- Ca3Cr2O8 [C2]: r2SCAN+U magnetisation 0.14 T
- C16H18CuN4O12 [P-1]: r2SCAN+rVV10 magnetisation 0.026 T
- Pd₃Co [P4/mmm]: DFT (r2SCAN) magnetisation 0.62 T, spin polarisation at Fermi level -66 %; vs experiment: Pd3Co (phase not stated): saturation moment per atom 0.84 μB
- Ni14GeSi [P4/mmm]: DFT (r2SCAN) magnetisation 0.52 T, spin polarisation at Fermi level -76 %
- GdN [Fm-3m]: DFT (r2SCAN) magnetisation 2.65 T, spin polarisation at Fermi level 100 %; vs experiment: saturation moment per atom 3.3 μB (0 K)
- ULi₂Te₃ [C2/m]: r2SCAN+rVV10 magnetisation 0.14 T, spin polarisation at Fermi level 100 %
- Y9In3O2 [P-3m1]: DFT (r2SCAN) magnetisation 0.11 T, spin polarisation at Fermi level 15 %
- Fe₅Cr₂SiB₂ [P4/mbm]: DFT (r2SCAN) magnetisation 0.23 T, spin polarisation at Fermi level 89 %
- CoPd6Pt [C2/m]: DFT (r2SCAN) magnetisation 0.45 T, spin polarisation at Fermi level -54 %
- CoFe₂Mn [I4/mmm]: DFT (r2SCAN) magnetisation 0.69 T, spin polarisation at Fermi level -34 %
- VPuKO₅ [C2/c]: r2SCAN+U magnetisation 0.35 T
- CuUCl6 [C2/m]: r2SCAN+rVV10 magnetisation 0.059 T
- MnKCs₂Cl₆ [I4/mmm]: r2SCAN+U+rVV10 magnetisation 0.15 T
- NpCa₂LiSe₄ [P2/m]: r2SCAN+rVV10 magnetisation 0.23 T
- Mn₂MoTa₃ [P4/mmm]: DFT (r2SCAN) magnetisation 0.039 T, spin polarisation at Fermi level -24 %
- Fe₈Nb₃Mg [R3m]: DFT (r2SCAN) magnetisation 1.13 T, spin polarisation at Fermi level 19 %